SCAN run on Cd2MgSSe2 (Cm) finished: CBM effective mass = 0.16 m_0
rev-vdW-DF2 run on I2OTi (R3m) finished: DOS near EF (about ±0.2 eV) = 0.119 states/eV per atom, shear modulus (VRH average) = 16.61 GPa, isotropic Young's modulus in the Voigt–Reuss–Hill (VRH) scheme = 44.46 GPa, c11 = 131.9 GPa, c12 = 82.81 GPa, c13 = 12.12 GPa
HISS+SOC run on Sc2AuIn intermetallic (P4/mmm) finished: volume = 21.0 Å³ per atom
r2SCAN meta-GGA run on NaMn3O6 (C2/m) finished: lattice parameter along the a axis = 4.908 Å, cell parameter along the b axis = 8.491 Å, length of lattice vector c = 5.843 Å, theoretical density = 4.031 g/cm³, nearest-neighbor distance averaged over all atoms = 1.962 Å, angle between the a and c axes of the conventional cell = 106.2 deg